Calculated properties

formula; space group; case; method; remark; result
In-Ga-Zn oxide (amorphous, 3:2:1 metal atomic ratio); -; "O atom (bonded to 3 In and 1 Ga; 2.95 Å from the defect) at interstitial H (charge -1; as H on metal; nearest metals In at 1.8 Å, Ga at 2.5 Å, Zn at 2.7 Å, In at 3.0 Å and Ga at 3.1 Å)"; LAK on r2SCAN geometries; "such values missed their lab check; a learned potential made the glass; usually not the lowest form at this charge"; quadrupole coupling C_Q of ¹⁷O 1.89 MHz
carbon (C); Fd3̄m; Sn substituting for C at the 30° Shockley partial, Burgers vector 1/6⟨112⟩, line along ⟨110⟩, glide plane (111), core structure: glide set, with its core atoms paired along the line, one defect per 10.1 Å of line; r2SCAN; not checked against measurements; "transition level above the bulk valence band (0/-1, at the core) 3.42 eV; transition level above the bulk valence band (-1/-2, at the core) 3.69 eV"
interstitial H near the interface of Al2O3 on In-terminated InP(001); -; 9.1 Å into the InP from interface 1, the upper cation-terminated (001) face of InP against Al2O3, bonded to 1 P at charge +1, bonded to 1 In at charge -1; TASK; "one site in one model; shallow levels aren't counted; its depth differs with its charge"; "stable charge with the Fermi level at the VBM of InP 1 e; stable charge with the Fermi level at the CBM of InP -1 e"
α-quartz silica; -; Liᵢ–N_O pair, charge +1, spin 1/2, about C1 symmetry, nucleus: Si with 3 O at 1.59 to 1.64 Å, 1 N at 1.72 Å and 1 Li at 2.58 Å, 1.72 Å from the atom with the most spin; HSE06; the isotropic part lacks core polarization; "isotropic ²⁹Si hyperfine coupling a 35.6 MHz; axial ²⁹Si hyperfine coupling b (A∥ = a + 2b) -0.64 MHz"
β-Si₃N₄(0001) with NH₂ and NH coverages of 6.0 and 6.0 nm⁻²; -; "band of the Si-N stretch of NH2 bonded to Si (mixed with the motion of the slab's own bonds; the lower in wavenumber of 2 such; one mode per cell) at the reacting site after the step N-H* + Hf(NMe2)4 → N-Hf(NMe2)3* + HNMe2, simulation cell of 1.5 nm²"; r2SCAN+rVV10; "such values missed their lab check in r2SCAN+rVV10; the product may have lower forms; less sure, as it couples to atoms that were held"; "harmonic wavenumber 814 cm-1; harmonic wavenumber with D in place of H 779 cm-1"
N diffusion in bulk bcc W; -; -; r2SCAN; this method missed its lab check; activation energy including any defect formation 0.82 eV
SrF₂(111); -; reaction Sr* + 2 F* + CF3COOH(g) → Sr vacancy + SrF(CF3COO)(g) + HF(g) at a top Sr atom (originally bonded to 7 F), cell area 1.29 nm²; r2SCAN+rVV10; this method missed its lab check on which materials etch; overall reaction energy per atom removed 6.20 eV
monoclinic hafnium oxide; -; W_Hf–Ba_Hf pair, charge +1, spin 1/2, about C1 symmetry, nucleus: Hf with 8 O at 2.02 to 2.88 Å, 2.17 Å from the atom with the most spin; DD-PBE0 on HSE06 geometries; "a lower, rearranged state exists; the isotropic part lacks core polarization"; "isotropic ¹⁷⁷Hf hyperfine coupling a -9.69 MHz; axial ¹⁷⁷Hf hyperfine coupling b (A∥ = a + 2b) -0.56 MHz"